According to rev-vdW-DF2, interstitial H in the Rh(111) subsurface (most favorable subsurface site in the 2.15–4.3 Å depth range for the most weakly adsorbed atom at a coverage of 14.2 H atoms per nm² (8 per supercell), the rest left on the surface) (remark: this method missed its lab check on pure metals) has an energy difference ΔE with respect to H at the surface adsorption site of 0.75 eV.
At the rev-vdW-DF2 level, interstitial H in the Cu(111) subsurface (H coverage 15.8 atoms/nm² (8 per cell), most weakly bound atom at its most stable subsurface site within 2.15 Å of the surface, the rest staying adsorbed) (remark: this method missed its lab check on pure metals; metastable, as a structure with another adatom moved lies lower) shows an energy difference ΔE with respect to H at the surface adsorption site of 0.37 eV.